{"compound": "bare Cu(111)", "system": "RuO4 adsorbed on a full inhibitor layer of butyltrihydroxysilane (bound by Si(nBu)(OH)3 → SiC4H11O3* + ½ H2; 5.4 per nm²), 1.48 nm² cell", "method": "transition-state theory on optB88-vdW//r²SCAN+rVV10", "remark": "not checked against measurements; the reference layer relaxed to a lower form; with estimated vibrations", "Arrhenius activation energy of molecular desorption (250 °C) [eV]": 0.39, "log10 of the rate constant of molecular desorption in s⁻¹ (150 °C)": 10.8, "log10 of the rate constant of molecular desorption in s⁻¹ (250 °C)": 11.7, "log10 of the rate constant of molecular desorption in s⁻¹ (350 °C)": 12.3}
{"compound": "clean TiN (100) facet", "system": "MoO2Cl2 adsorbed on a full inhibitor layer of butanoic acid (bound by nPrCOOH → C4H7O2* + ½ H2; 5.6 per nm²), 1.78 nm² surface unit cell", "method": "r²SCAN+rVV10", "remark": "not checked against measurements; the adsorbed precursor is ionized, so this holds only at about one per cell", "molecular adsorption energy (negative if bound) [eV]": -0.79}
{"compound": "distorted bare cubic TaN(100) surface", "system": "reaction [C6H6N]* + Hf(NMe2)4 → NMe2* + [C6H6N]Hf(NMe2)3* (Hf(NMe2)4 = tetrakis(dimethylamido)hafnium) at a full inhibitor layer of aniline (bound by aniline → C6H6N* + ½ H2; 3.9 per nm²), less one molecule per cell,, cell footprint 1.54 nm², gas pressure set to 10 Pa", "method": "transition-state theory on optB88-vdW//r²SCAN+rVV10", "remark": "not checked against measurements; an upper limit; from a constrained structure, not a true saddle; its electronic state is in doubt; the ideal slab's distortion is peculiar to this cell; the true top may be higher; with estimated vibrations", "log10 of the rate constant of the reaction from the adsorbed state in s⁻¹ (250 °C)": -21.3}
{"compound": "pristine Ru(0001)", "system": "reaction Hf(NMe2)4 → C8H23HfN4* + H* (by C-H scission; Hf(NMe2)4 = tetrakis(dimethylamido)hafnium) at a full inhibitor layer of 1,3-diisopropylimidazol-2-ylidene (bound by IiPr → C9H15N2* + ½ H2; 1.9 per nm²), cell footprint 1.57 nm², gas pressure set to 10 Pa", "method": "transition-state theory on rev-vdW-DF2//r²SCAN+rVV10", "remark": "not checked against measurements; with estimated vibrations", "Arrhenius activation energy of the reaction from the adsorbed state (250 °C) [eV]": 1.22, "log10 of the rate constant of the reaction from the adsorbed state in s⁻¹ (250 °C)": -3.2, "log10 of the reaction probability per collision (250 °C)": -17.2}
{"compound": "amorphous SiO2 with 4.1 OH per nm²", "system": "reaction [C7H5O2]* + HfCl4 → Cl* + [C7H5O2]HfCl3 at a full inhibitor layer of benzoic acid (bound by PhCOOH + OH* → C7H5O2* + H2O; 3.4 per nm²), 1.45 nm² cell, gas at 10 Pa", "method": "transition-state theory on rev-vdW-DF2//r²SCAN+rVV10", "remark": "not checked against measurements; an unconfirmed saddle; one patch of a glass that a learned potential made; the slab has a lower form; with estimated vibrations", "log10 of the net rate per site in s⁻¹, ignoring competing reactions (150 °C)": -6.2, "log10 of the net rate per site in s⁻¹, ignoring competing reactions (250 °C)": -5.2, "log10 of the net rate per site in s⁻¹, ignoring competing reactions (350 °C)": -4.5}
{"compound": "(0001)-oriented hexagonal La2O3 with a hydroxyl-terminated surface carrying 10.0 OH sites per nm²", "system": "tricarbonyl(2,3-dimethylbutadiene)ruthenium adsorbed, 1.20 nm² surface unit cell", "method": "ωB97M-V//r²SCAN+rVV10", "remark": "not checked against measurements; the slab has a lower form; the surface has many forms, and lower ones may exist", "molecular adsorption energy (negative if bound) [eV]": -0.86}
{"compound": "hydroxylated (0001) face of hexagonal wurtzite ZnO with OH in bridging positions at 5.6 groups per nm²", "system": "reaction O-H* + Ru(dmbd)(CO)3 → O-Ru(CO)3(dmbd·H)* (Ru(dmbd)(CO)3 = tricarbonyl(2,3-dimethylbutadiene)ruthenium), cell footprint 1.08 nm², gas pressure set to 10 Pa", "method": "transition-state theory on HSE06-D3(BJ)//r²SCAN+rVV10", "remark": "r2SCAN+rVV10 missed its lab check on sticking probabilities; a lower path may exist; a lower, reacted state exists; the polar slab has an unscreened field; with estimated vibrations", "log10 of the rate constant of the reaction from the adsorbed state in s⁻¹ (250 °C)": -4.5}
{"compound": "pristine W(110)", "system": "reaction MoO2(acac)2 → MoO(acac)2* + O* (MoO2(acac)2 = bis(acetylacetonato)dioxomolybdenum) at a full inhibitor layer of butanethiol (bound by BuSH → C4H9S* + ½ H2; 6.1 per nm²), less one molecule per cell,, cell footprint 1.48 nm², gas pressure set to 10 Pa", "method": "transition-state theory on r²SCAN+rVV10", "remark": "not checked against measurements; from a constrained structure, not a true saddle; the inhibitors move aside, over an unknown barrier; the reference layer relaxed to a lower form; the top may be a constrained point on the way into the layer; with estimated vibrations", "log10 of the prefactor of the reaction from the adsorbed state in s⁻¹ (250 °C)": 12.1, "log10 of the rate constant of the reaction from the adsorbed state in s⁻¹ (250 °C)": -19.0}
{"compound": "bare noncrystalline HfO2", "system": "reaction Ru(tmm)(CO)3 → Ru(tmm)(CO)2* + CO (Ru(tmm)(CO)3 = tricarbonyl(trimethylenemethane)ruthenium) at a full inhibitor layer of aniline (bound by aniline → C6H6N* + H*; 1.7 per nm²), 1.19 nm² surface unit cell", "method": "optB88-vdW//r²SCAN+rVV10", "remark": "not checked against measurements; an unconfirmed saddle; one patch of a glass that a learned potential made", "transition-state energy (relative to the separated reactants) [eV]": 0.96, "activation barrier (from the adsorbed state) [eV]": 1.89, "shift of the transition-state energy by the inhibitor (inhibited less uninhibited surface, each at its best site) [eV]": 0.83}
{"compound": "Mo(110)-(2×1)-O (0.5 ML, threefold hollow sites)", "system": "reaction [C4H9S]* + MoCl5 → Cl* + [C4H9S]MoCl4 at a full inhibitor layer of butanethiol (bound by BuSH → C4H9S* + ½ H2; 5.0 per nm²), 1.82 nm² surface unit cell", "method": "r²SCAN+rVV10", "remark": "not checked against measurements; an unconfirmed saddle; the adsorbed precursor is ionized, so this holds only at about one per cell", "activation barrier (from the adsorbed state) [eV]": 1.28}
{"compound": "bare CoSi2(111), ending in a Si-Co-Si trilayer", "system": "reaction [C5H14NSi]* + Ru(tmm)(CO)3 → [C5H14NSi]Ru(tmm)(CO)2* + CO (Ru(tmm)(CO)3 = tricarbonyl(trimethylenemethane)ruthenium) at a full inhibitor layer of (dimethylamino)trimethylsilane (bound by SiMe3(NMe2) → SiC5H14N* + H*; 2.7 per nm²), 1.10 nm² cell, gas at 10 Pa", "method": "transition-state theory on rev-vdW-DF2//r²SCAN+rVV10", "remark": "not checked against measurements; from a constrained structure, not a true saddle; the final products' energy is unknown; with estimated vibrations", "log10 of the net rate per site in s⁻¹, ignoring competing reactions (150 °C)": -41.5, "log10 of the net rate per site in s⁻¹, ignoring competing reactions (250 °C)": -34.1, "log10 of the net rate per site in s⁻¹, ignoring competing reactions (350 °C)": -29.1}
{"compound": "amorphous Al2O3 with 7.2 OH/nm²", "system": "reaction [C8H17O3P]H* + MoO2Cl2 → [C8H17O3P]MoO2Cl* + HCl at a full inhibitor layer of octylphosphonic acid (bound by OctPO3H2 → OctPO3H2*; 4.5 per nm²), less one molecule per cell,, cell footprint 1.11 nm², gas pressure set to 10 Pa", "method": "transition-state theory on r²SCAN+rVV10", "remark": "not checked against measurements; a chelated product may be lower; from a constrained structure, not a true saddle; one patch of a glass that a learned potential made; the products lie above the transition state; the reference layer relaxed to a lower form; the slab has a lower form; with estimated vibrations", "log10 of the net rate per site in s⁻¹, ignoring competing reactions (250 °C)": 1.0, "log10 of the net rate per site in s⁻¹, ignoring competing reactions (400 °C)": 1.2, "log10 of the net rate per site in s⁻¹, ignoring competing reactions (550 °C)": 1.2}
{"compound": "Si0.5Ge0.5(100) surface with each dimer's Si bearing OH and its Ge bearing H, on alternate sides of the dimer row", "system": "reaction Ru(EtCp)2 → Ru(EtCp)* + EtCp* (with further changes of bonds, opening one of the surface's Si-Ge bonds; Ru(EtCp)2 = bis(ethylcyclopentadienyl)ruthenium), cell footprint 1.22 nm², gas pressure set to 10 Pa", "method": "transition-state theory on optB88-vdW//r²SCAN+rVV10", "remark": "r2SCAN+rVV10 missed its lab check on sticking probabilities; a higher saddle may lie on the way; one random arrangement of the alloy; with estimated vibrations", "log10 of the rate constant of the reaction from the adsorbed state in s⁻¹ (250 °C)": -17.7}
{"compound": "NiSi(010) (bare, space group Pnma, shortest axis b)", "system": "reaction [C6H5N]H* + Ru(EtCp)2 → [C6H5N]Ru(EtCp)* + EtCpH (Ru(EtCp)2 = bis(ethylcyclopentadienyl)ruthenium) at a full inhibitor layer of aniline (bound by aniline → C6H6N* + H*; 2.7 per nm²), 1.13 nm² surface unit cell", "method": "r²SCAN+rVV10", "remark": "not checked against measurements; from a constrained structure, not a true saddle; other bonds change too; the slab has a lower form", "transition-state energy (relative to the separated reactants) [eV]": 2.92, "activation barrier (from the adsorbed state) [eV]": 3.90}
{"compound": "non-crystalline Si3N4 with 4.3 surface NH2 and 4.3 surface NH per square nanometer", "system": "reaction N-H* + Y(MeCp)3 → N-Y(MeCp)2* + MeCpH (Y(MeCp)3 = tris(methylcyclopentadienyl)yttrium), 1.16 nm² surface unit cell", "method": "r²SCAN+rVV10", "remark": "one patch of a glass that a learned potential made; the reference surface relaxed to a lower form; the slab has a lower form", "zero-point correction to the transition-state energy (relative to the separated reactants) [eV]": -0.10}
{"compound": "Mo native oxide, modeled as a-MoO3 with 4.1 OH/nm²", "system": "reaction O-H* + MoO2Cl2 → O-MoO2Cl* + HCl at a full inhibitor layer of pyridine (bound by pyridine → C5H4N* + H*; 2.0 per nm²), less one molecule per cell,, 1.46 nm² surface unit cell", "method": "HSE06-D3(BJ)//r²SCAN+rVV10", "remark": "not checked against measurements; a structure isn't fully relaxed; one patch of a glass that a learned potential made", "reaction energy (from the separated reactants to the adsorbed products) [eV]": -0.93}
{"compound": "OH/4H-SiC(0001) (one OH on every first-layer Si)", "system": "reaction O-H* + HfCp(NMe2)3 → O-Hf(NMe2)3* + CpH (HfCp(NMe2)3 = (cyclopentadienyl)tris(dimethylamido)hafnium), cell footprint 0.98 nm², gas pressure set to 10 Pa", "method": "transition-state theory on optB88-vdW//r²SCAN+rVV10", "remark": "r2SCAN+rVV10 missed its lab check on sticking probabilities; on the hexagonally stacked one of this polytype's two terraces; other bonds change too; the saddle may be that of another motion; with estimated vibrations", "log10 of the net rate per site in s⁻¹, ignoring competing reactions (150 °C)": -14.7, "log10 of the net rate per site in s⁻¹, ignoring competing reactions (250 °C)": -12.6, "log10 of the net rate per site in s⁻¹, ignoring competing reactions (350 °C)": -11.2, "log10 of the net rate per site in s⁻¹, ignoring competing reactions (450 °C)": -10.1}
{"compound": "a-Si2N2O with NH2, OH and NH surface densities of 1.7, 3.4 and 3.4 nm⁻²", "system": "reaction O-H* + MoOCl4 → O-MoCl4(OH)*, 1.18 nm² surface unit cell", "method": "optB88-vdW//r²SCAN+rVV10", "remark": "r2SCAN+rVV10 missed its lab check on barriers; a lower path may exist; its edge-sharing tetrahedra may be unusually reactive; one patch of a glass that a learned potential made; the slab has a lower form", "activation barrier (from the adsorbed state) [eV]": 1.12, "transition-state energy (relative to the separated reactants) [eV]": -0.09}
{"compound": "Cu2O(100) with 5.6 bridging OH per nm² (a model of copper's native oxide), carrying the product of O-H* + MoF6 → O-MoF5* + HF", "system": "reaction MoF5* + H2 → MoHF4* + HF, 1.43 nm² cell, gas at 10 Pa", "method": "transition-state theory on HSE06-D3(BJ)//r²SCAN+rVV10", "remark": "not checked against measurements; a lower path may exist; a spin crossing wasn't calculated; its electronic state is in doubt; other bonds change too; the precursor's own reaction is doubtful; the saddle covers only part of the step", "log10 of the net rate per site in s⁻¹, ignoring competing reactions (150 °C)": -10.9, "log10 of the net rate per site in s⁻¹, ignoring competing reactions (250 °C)": -7.7, "log10 of the net rate per site in s⁻¹, ignoring competing reactions (350 °C)": -5.7, "log10 of the net rate per site in s⁻¹, ignoring competing reactions (450 °C)": -4.4}
{"compound": "Ge(100)-(2×1), with one H on each dimer atom", "system": "reaction Ge-H* + PH2(tBu) → Ge-PH(tBu)* + H2 (PH2(tBu) = (tert-butyl)phosphine), 1.28 nm² cell, gas at 10 Pa", "method": "transition-state theory on HSE06-D3(BJ)//r²SCAN+rVV10", "remark": "r2SCAN+rVV10 missed its lab check on sticking probabilities; with estimated vibrations", "Arrhenius activation energy of the reaction from the adsorbed state (250 °C) [eV]": 1.85, "log10 of the rate constant of the reaction from the adsorbed state in s⁻¹ (250 °C)": -5.9, "log10 of the reverse rate constant in s⁻¹ (250 °C)": -7.0, "log10 of the reaction probability per collision (250 °C)": -18.5}
{"compound": "pristine Co(0001)", "system": "reaction Ru(tmm)(CO)3 → C7H5O3Ru* + H* (by C-H scission; Ru(tmm)(CO)3 = tricarbonyl(trimethylenemethane)ruthenium) at a full inhibitor layer of butylphosphonic acid (bound by BuPO3H2 → PC4H10O3* + ½ H2; 5.4 per nm²), less one molecule per cell,, cell footprint 1.47 nm², gas pressure set to 10 Pa", "method": "transition-state theory on r²SCAN+rVV10", "remark": "not checked against measurements; an unconfirmed saddle; assumes that the H is carried off; the inhibitors move aside, over an unknown barrier; the top may be a constrained point on the way into the layer; with estimated vibrations", "log10 of the net rate per site in s⁻¹, ignoring competing reactions (150 °C)": -20.4, "log10 of the net rate per site in s⁻¹, ignoring competing reactions (250 °C)": -16.8, "log10 of the net rate per site in s⁻¹, ignoring competing reactions (350 °C)": -14.3}
{"compound": "Co native oxide surface model: wurtzite CoO(0001), 5.7 OH/nm², all bridging", "system": "reaction Ru(acac)2(CO)2 → Ru(acac)(CO)2* + acac* (Ru(acac)2(CO)2 = bis(acetylacetonato)dicarbonylruthenium), cell footprint 1.40 nm², gas pressure set to 10 Pa", "method": "transition-state theory on r²SCAN+rVV10", "remark": "this method missed its lab check on sticking probabilities; a lower path may exist; a lower, reacted state exists", "Arrhenius activation energy of the reaction from the adsorbed state (250 °C) [eV]": 1.09, "log10 of the prefactor of the reaction from the adsorbed state in s⁻¹ (250 °C)": 11.6, "log10 of the rate constant of the reaction from the adsorbed state in s⁻¹ (250 °C)": 1.1, "log10 of the reverse rate constant in s⁻¹ (250 °C)": -2.2, "log10 of the forward rate per site in s⁻¹, ignoring the reverse reaction (250 °C)": -4.4}
{"compound": "pristine Ir(111)", "system": "reaction [C4H9S]* + HfCl4 → Cl* + [C4H9S]HfCl3 at a full inhibitor layer of butanethiol (bound by BuSH → C4H9S* + ½ H2; 5.7 per nm²), 1.59 nm² surface unit cell", "method": "r²SCAN+rVV10", "reacting Hf-S distance at the transition state [Å]": 2.54, "reacting Hf-Cl distance at the transition state [Å]": 3.30, "reacting Cl-Ir distance at the transition state [Å]": 3.19}